First-principles data

We ran PBEsol ΔSCF on r2SCAN+rVV10 geometries on a surface Ru atom (bonded to 9 Ru, and to I and Ti of the adsorbate; 1.2 Å below the adsorbate-free surface's top heavy atom) beside reacted TiI4 (split into ITi (on O and Ru) and 3 × I (on Ru)) on (2×2)-O_hcp/Ru(0001) at θ_O = 0.25 (coverage 0.99 × 10¹⁴ cm⁻²) (remark: its lab check passed, but had no case like this; other products may be lower) and found that its Ru 3d5/2 XPS peak position on a Fermi-referenced binding-energy scale calibrated with one measured line is 279.80 eV and its Ru 3d5/2 core-level shift with respect to the substrate line is -0.20 eV.